binary-encounter-Bethe (BEB) theory on Hartree-Fock orbitals with an ωB97M-V threshold gives gaseous IrCp(OH2) (name: aqua(cyclopentadienyl)iridium) (remark: not checked against measurements; Hartree-Fock's electronic state may differ from DFT's; a ground state's spin is unsure) a 8 eV total electron ionisation (EI) cross-section of 0.923 Å², a 10 eV total electron ionisation (EI) cross-section of 2.13 Å², a 12 eV total electron ionisation (EI) cross-section of 3.80 Å², a 15 eV total electron ionisation (EI) cross-section of 6.19 Å², a 20 eV total electron ionisation (EI) cross-section of 10.3 Å² and a 30 eV total electron ionisation (EI) cross-section of 16.1 Å².
r2SCAN on r2SCAN+rVV10 geometries gives a C atom (in C5H7O2; bonded to 3 H and C; one of 2 alike) of reacted acetylacetone (enol) (split into C5H7O2 (on Mo) and H (on Mo)) on Mo(110) surface with a 1/2 ML (2×1) oxygen overlayer in threefold sites (adsorbate coverage of 0.89 per nm²) (remark: other products may be lower) a C Bader charge (ground state) of -0.03 e, a Bader charge on C in the core-hole state, including the charge of the hole of -1.14 e and a ΔN_Bader of the adsorbate (core-hole state minus ground state, overestimates charge transfer) of 0.69.